{"formula": "Si-site Al at the symmetric tilt grain boundary with (103) boundary plane and [010] tilt axis in C11b WSi2", "case": "one segregated atom for every 1.00 nm² of boundary", "xc": "PBEsol", "remark": "not checked against measurements", "segregation energy from a substitutional site in bulk WSi2 (negative if bound) (most stable site) [eV]": -0.35}